Simulation summary

Crystal  Case  Functional  Remark  E(+2/+1) − E$_V$ in terms of the 4H-SiC valence band edge [eV]  E(+2/0) − E$_V$ in terms of the 4H-SiC valence band edge [eV]
O vacancy with added NH near the interface of SiO2 on the polar faces of 4H-SiC (model 3)  0.8 Å into the amorphous SiO2 from interface 1, the Si face, (0001), of 4H-SiC against SiO2  DFT (r2SCAN)  one site in one model; one charge is only metastable; the passivant doesn't stay bonded at the defect; includes a wider rearrangement of the stack; its rebonding leaves an atom further out short of a bond; the same calculation in HSE06 missed its lab check  -0.60  -0.83